dissociative electron capture by gaseous WHF4 to give WHF3⁻ and atomic fluorine
functional: PBE0-D3(BJ)//ωB97X-D3(BJ)
remark: not checked against measurements; a ground state's spin is unsure
reaction threshold energy from thermochemistry at 0 K: 3.55 eV

wurtzite AlN with O on 6.25% of the anion sites and compensating vacancies on 2.08% of the cation sites, (0001) film at 0% biaxial strain, Al47N45O3 cell, single domain
functional: PBEsol
remark: the same calculation in r2SCAN+rVV10 missed its lab check
effective piezoelectric coefficient d33,f of a clamped film along the film normal: 4.63 pm/V

noncrystalline SiO2 surface with 4.1 OH per 100 Å², etch step (*O)3SiF + H2S(g) → (*O)2SiF(SH) + *OH (H2S breaking the Si-O back bond), Si site with initial bond lengths Si-F 1.58 Å and Si-O 1.60, 1.61, 1.63 Å, breaking the 1.63 Å bond, 1.45 nm² cell
functional: r²SCAN+rVV10
remark: one patch of a glass that a learned potential made; one site of one small amorphous model; the reference surface relaxed to a lower form; the surface is metastable, as it has a lower form; charges from the smooth valence density
total Bader charge of the gas-derived atoms at the transition state: 0.03 e
net Bader charge on the atoms originating from the gas, with the products adsorbed: 0.04 e

hexagonal Zr4Al3 (P6/mmm, hexagonal), Al_Zr antisite paired with an Zr interstitial, minimum-energy arrangement from the configurations searched
functional: PBEsol + dilute-defect thermodynamics with r²SCAN vibrations
remark: not checked against measurements
log10 ceq (per lattice site) at 400 °C, stoichiometric composition: -28.3
log10 ceq (per lattice site) at 400 °C, Al-rich by 0.2 at.%: -24.4
log10 ceq (per lattice site) at 400 °C, Zr-rich by 0.2 at.%: -32.3

CH3NH* → CH3N* + H* on the Si-terminated CoSi2(111) surface
functional: rev-vdW-DF2
remark: not checked against measurements
reaction energy with each species adsorbed separately: 0.75 eV

gaseous ReI⁻, sextet, anion of: rhenium monoiodide
functional: ωB97X-D3(BJ)
E_ZPE: 0.008 eV
harmonic wavenumber (ωe): 128 cm-1

HCl/Cu(110), clean surface, 0.93 intact molecules per nm²
functional: r²SCAN+rVV10
remark: at best metastable, as a reacted form is lower in r2SCAN+rVV10
net Bader charge of the adsorbate: -0.09 e
ΔWF on adsorption: -0.04 eV

AlBrI3* → AlBrI2* + I* on the Al-terminated Al3Ti(110) surface
functional: harmonic transition-state theory on rev-vdW-DF2
remark: this method missed its lab check on barriers
200 °C forward rate constant, log10(k/s⁻¹): 4.2
300 °C forward rate constant, log10(k/s⁻¹): 5.7
400 °C forward rate constant, log10(k/s⁻¹): 6.7
common logarithm of the rate constant of the back reaction in s⁻¹ per site, at 300 °C and unit coverages: -3.3

Ti–Pt pair (neutral atoms, isolated), lowest electronic state found, head-on collision, vs. center-of-mass energy
functional: scalar-relativistic LDA
remark: not checked against measurements; lacks spin-orbit coupling, which matters here
distance of closest approach r0 at E = 1 eV: 1.570 Å
distance of closest approach r0 at E = 3 eV: 1.531 Å
distance of closest approach r0 at E = 10 eV: 1.433 Å
distance of closest approach r0 at E = 30 eV: 1.281 Å
distance of closest approach r0 at E = 100 eV: 1.062 Å

thin melt-quenched Ta film on fcc Al(111), areal atomic density of layer 29 nm⁻², 2 samples averaged, 111 Å² periodic surface cell
functional: r²SCAN + Boltzmann transport
remark: this method missed its lab check; a learned potential made the layer; so thin a layer can crystallize, which makes the result depend on the cell
complement of the specularity parameter, 1 - p (0 for specular scattering): 0.951
(ρ − ρ_bulk)·d per surface of a thick film: 9.01 μΩ cm nm

SiH3SiH2* + SiH3* formation from Si3H8* on the (210) plane of TiSi with a terminating Si layer (unit cell edges b < c < a)
functional: harmonic transition-state theory on RPBE//rev-vdW-DF2
remark: it probably has a faster way to split
common logarithm of the rate constant of the back reaction in s⁻¹ per site, at 300 °C and unit coverages: 6.1
log₁₀ of the surface reaction probability per collision from the gas phase at 300 °C: -1.5

Cl-terminated Si(111) (one Cl per surface Si atom), recoil ejection of Cl from the surface, kick 25° from the outward normal at a random open azimuth to the Cl atom, which has 1 Cl-Si bond to the surface and is outermost, 1.15 nm² cell at 0 K, one trajectory after a recoil of 5.496 eV
functional: r²SCAN molecular dynamics
highest force resisting the escape of Cl from the surface: 2.79 eV/Å
upward shift of the chlorine atom where the force is largest: 0.47 Å
angle between the flight direction and the surface normal as the Cl comes clear: 38 degrees
in-plane Ek of the Cl recoil as it escapes the surface: 0.36 eV
kinetic energy in the slab upon escape of the chlorine atom: 0.51 eV
maximum atomic displacement in the slab as the Cl atom clears the surface: 0.16 Å

orthorhombic NiSi (Pnma, orthorhombic), MnP-type, b < a < c, (101)[010] shear, all other stress components relaxed
functional: r2SCAN
remark: not well converged with the k-mesh, so an early peak may not be real; past the peak, where the crystal may have given way
true shear stress τ at γ = 11.8%: 11.9 GPa

wurtzite GaN with Mg on 4.17% of the cation sites and Ti on 4.17% of the cation sites, stress-free, one quasi-random Ga44Mg2Ti2N48 cell
functional: r2SCAN
remark: not checked against measurements
k_t²: 1.7 %

decomposition of adsorbed SiCl3OC(CH3)(CHC(CH3)(O)) to adsorbed SiCl2OC(CH3)(CHC(CH3)(O)) and an adsorbed chlorine atom on the silicon-terminated (011) surface of IrSi (indexed with b < a < c)
functional: RPBE//rev-vdW-DF2
remark: not checked against measurements; a lower, chelated state may have been missed
reaction energy with each species adsorbed separately: -1.09 eV

otherwise clean GaAs(001)-β2(2×4), reaction AsH2* → AsH* + H* (decomposition of an adsorbed fragment; the group's H moves to a surface As atom that is three or more bonds from its site, and its As atom bonds to a surface Ga atom that is two bonds from its site) at a threefold atom at the trench's edge and the dimer atom that it bears (Ga-AsH2 and As-H), 2.55 nm² cell
functional: transition-state theory on r²SCAN+rVV10
remark: this method missed its lab check on barriers
log10 of the rate coefficient for crossing the barrier, in s⁻¹, at 400 °C: 2.8
log10 of the rate coefficient for crossing the barrier, in s⁻¹, at 550 °C: 4.6
log10 of the rate coefficient for crossing the barrier, in s⁻¹, at 700 °C: 5.8

polar orthorhombic (Pca21) Hf0.5Zr0.5O2 with Al on 12.5% of the cation sites and F on 6.25% of the anion sites, stress-free, one quasi-random Hf14Zr14Al4O60F4 cell, single domain, axis 1 the long one and 3 along the polarization as counted from fluorite
functional: PBEsol
remark: not checked against measurements; a more distorted form of the stress-free polar phase is lower
piezoelectric stress constant e33: -1.61 C/m2
piezoelectric stress constant e31: -2.47 C/m2
piezoelectric stress constant e32: -1.68 C/m2
piezoelectric stress constant e15: -0.52 C/m2
piezoelectric stress constant e24: 0.63 C/m2

AlN, interstitial H atom adjacent to an interstitial H atom, charge 0, C3v symmetry, local vibrational mode: the 3rd highest of 3, mainly a rattling of the whole H2 molecule
functional: PBEsol at r²SCAN's lattice
ν_harm: 942 cm-1

CH3CH(CH3)O adsorbed on N/Ti-terminated TiN(100)
functional: r²SCAN+rVV10//rev-vdW-DF2
remark: the same calculation in rev-vdW-DF2 missed its lab check
formation energy w.r.t. CH4(g) + H2O(g) + H2(g): 0.87 eV

amorphous mixed oxide of indium, gallium and zinc in the atomic proportions 4:2:3, O atom (bonded to 2 In and 2 Zn; 2.80 Å from the defect) at an O vacancy (charge +2; the missing O was bonded to 2 In, 1 Ga and 1 Zn; nearest metals Ga at 2.0 Å, In at 2.1 Å, In at 2.5 Å, Zn at 2.6 Å and Zn at 3.2 Å)
functional: HSE06 on r²SCAN geometries
remark: such values missed their lab check; a learned potential made the glass
nuclear quadrupole coupling constant C_Q of ¹⁷O: 3.35 MHz

InH2⁺ + OH + 2e⁻ channel in electron ionization of gas-phase InH2(OH)
functional: PBE0-D3(BJ)//ωB97X-D3(BJ)
remark: not checked against measurements
reaction threshold energy from thermochemistry at 0 K: 10.49 eV

vacuum-separated HfO2 (-111) slab containing 2 cation layers and constructed from the monoclinic structure (space group P21/c), in-plane cell optimized, areas taken as A0 (as cut), no surface passivation
functional: one-shot HSE06 on r²SCAN+rVV10 orbitals and geometries
remark: not checked against measurements
surface energy (mean of both faces): 1.0 J/m^2
total energy relative to the bulk m-phase (P21/c): 698.3 meV per cation

subsurface H_i in Ir(111), weakest-bound H at 10.3 atoms/nm² (6/cell), most stable site at 2.15–4.3 Å depth, others still adsorbed
functional: rev-vdW-DF2
maximum displacement of a substrate atom due to all H atoms in the supercell: 0.07 Å
total strain energy of the substrate in the simulation cell, arising from all its H atoms: 0.26 eV

β-Si3N4(0001) with NH2 and NH coverages of 6.0 and 6.0 nm⁻², band of the antisymmetric C-H stretch of CH3 bonded to O (5 modes per cell) at the reacting site after the step N-H* + Hf(OMe)4 → N-Hf(OMe)3* + MeOH, cell area 1.5 nm²
functional: PBEsol
remark: not checked against measurements; the product may have lower forms; rough, from few k-points
per-cell infrared absorption intensity summed over x and y in the surface plane: 220 km/mol

OH-terminated α-Al2O3(0001) with 15.3 bridging OH nm⁻², band of the bend of OH bonded to two Al (the 3rd highest in wavenumber of 3 such; one mode per cell) at the reacting site before the step O-H* + Hf(MeCp)2Me(OMe) → O-Hf(MeCp)2(OMe)* + CH4, cell area 1.4 nm²
functional: PBEsol
remark: such values missed their lab check in r2SCAN+rVV10; less sure, as it couples to atoms that were held
ν̃_harm: 728 cm-1

bare (111)-oriented Cu2O surface, ordered monolayer of the thiol C11H22S (R-SH → RS* + H*, R = undec-10-enyl, H* on a surface anion), 4.84 × 10¹⁴ molecules/cm², 3 per cell
functional: BEEF-vdW on rev-vdW-DF2 geometries
remark: this kind of calculation missed its lab check; such changes were mostly too negative; a non-stoichiometric surface may be more stable; the molecules pull a cation off the surface, and may etch it
WF shift vs. uncoated substrate (flat-band vacuum-level step): -0.93 eV

Ga-doped rocksalt Al0.75Sc0.25N with 50% of the cation sites substituted, σ = 0, single SQS configuration, Ga24Sc12Al12N48
functional: HSE06 on r²SCAN+rVV10 geometries
remark: the same calculation in r2SCAN+rVV10 missed its lab check
E − Ewz: 425.4 meV per formula unit

antipolar orthorhombic (Pbca) ZrO2 co-doped with 12.5 cat.% La and 12.5 cat.% Ta, σ = 0, single SQS configuration, Zr24La4Ta4O64
functional: r2SCAN
remark: not checked against measurements; the polar phase is strongly distorted
energy referenced to the polar Pca21 structure: 15.2 meV per formula unit

titanium-doped Hf0.5Zr0.5O2 in the polar Pca2_1 phase, Ti on 6.25% of cation sites, (001) film, biaxial strain ε = +1%, one quasi-random cation arrangement in a Hf15Zr15Ti2O64 cell
functional: r²SCAN+rVV10
remark: not checked against measurements
a: 5.295 Å
b-axis lattice parameter: 5.069 Å
c-axis lattice constant: 5.024 Å

(2×1) Si0.5Ge0.5(100) with one chlorine atom chemisorbed on each atom of the surface dimers, etch step (*Ge)2(*GeCl)SiCl → the surface without it + SiCl2(g) (SiCl2 leaving, with its neighbour's Cl), at the Si that starts bonded to Cl at 2.04, Ge at 2.38, Ge at 2.39 and Ge at 2.46 Å, whose 2.39 Å bond breaks, whose 2.38 Å bond breaks, whose 2.46 Å bond breaks, 1.22 nm² cell
functional: r²SCAN+rVV10
remark: one random arrangement of the alloy
zero-point correction to the activation barrier: -0.07 eV

a-GaZnO (Ga:Zn = 1:5), Zn atom (with a share of the trapped electrons; neighbours O at 2.02, 2.06 and 2.17 Å; nearest metal Zn at 2.51 Å; 3.29 Å from the defect) at an O vacancy holding one H (charge -1; as H on metal; the missing O was bonded to 4 Zn; nearest metals Zn at 1.8 Å, Zn at 1.8 Å, Zn at 2.2 Å, Zn at 2.7 Å and Zn at 3.3 Å)
functional: r2SCAN
remark: a learned potential made the glass; metals trap two of the electrons, and in HSE06 such forms are almost never as stable as charge +1
Δns in the atomic sphere relative to the same atom without the defect: 0.09

monoclinic WAl4 (Cm, monoclinic), at the r2SCAN equilibrium geometry, lattice constants ordered c < a < b
functional: r²SCAN + SOC + Boltzmann transport with a constant mean free path
remark: the same calculation in r2SCAN missed its lab check; the mean Hall coefficient's sign depends on the scattering that is assumed; so anisotropic that a polycrystal's value can lie far from the mean
orientationally averaged weak-field ordinary Hall coefficient at 295 K: 3.09 ×10⁻¹⁰ m³/C